PBE0@PBE predicts that an ultrathin sheet of In3GaSe3S [Pm, No. 6] (thickness of 2 layers) (remark: doubtful) has an electron affinity (EA) of 3.81 eV.
revPBE predicts that the antifluorite Mg2Sn (111) surface (slab thickness = 7.9 Å) has an electron affinity (EA) of 3.09 eV.
SCAN predicts that an ultrathin sheet of SnGeSe2 [Pmc21, No. 26] (thickness of 3 layers) (remark: doubtful) has an electron affinity (EA) of 4.35 eV.
PBE gives the c-BN (110) surface (slab thickness = 12.8 Å) an electron affinity (EA) of 4.17 eV. As measured, BN (cubic, F-43m) has an electron affinity of -0.3 eV.